Task: estimate the PBE with spin-orbit coupling in second variation result for tetragonal Fe2Ir2Al (#139).
Answer: GGA-PBE orbital moment μL of the atom with the largest local moment 0.043 μ_B

Task: estimate the PBE with spin-orbit coupling in second variation result for hexagonal MnCoP (#189).
Answer: GGA-PBE orbital moment μL of the atom with the largest local moment 0.010 μ_B

Task: estimate the PBE with spin-orbit coupling in second variation result for Mn3Rh4Bi (R-3m).
Answer: GGA-PBE orbital moment μL of the atom with the largest local moment 0.022 μ_B

Task: estimate the PBE with spin-orbit coupling in second variation result for rhombohedral KRuO3 (#148).
Answer: GGA-PBE orbital moment μL of the atom with the largest local moment -0.024 μ_B